DFT results

We ran MACE-MPA-0 (machine-learned potential) on chromium-site niobium in CrCo2Si [Fm-3m] (1 in 8) and found that its substitution energy E_sub is -0.1 eV.

We ran DFT-PBEsol on V substituting for Ge in Li4GeO4 [Cmcm] (1 in 4) and found that its substitution energy E_sub is -1.2 eV.